rhombohedral BiFeO3 (space group R3c), +2.25% biaxial strain in the (0001) plane, other dimensions held by TPSS -> directionally averaged hole effective mass (harmonic mean) 3.334 m_e, maximum spin magnetic moment on a single atom 3.777 μ_B; vs experimental value: unstrained BiFeO3 (perovskite, R3c): ordered moment 3.7 μB (for Fe, neutron diffraction)
ordered Mg0.5Cd0.5Se0.75Te0.25 (space group #8) by LAK (remark: doubtful) -> directionally averaged hole effective mass (harmonic mean) 0.599 m_e
Sr2GaSbO6 (space group #225), (110) biaxial strain, ε∥ = +2%, ε⊥ = 0 by GGA-PBEsol (remark: doubtful) -> directionally averaged hole effective mass (harmonic mean) 0.989 m_e
LaAlO3 (space group #156) by GGA-PBEsol -> directionally averaged hole effective mass (harmonic mean) 4.707 m_e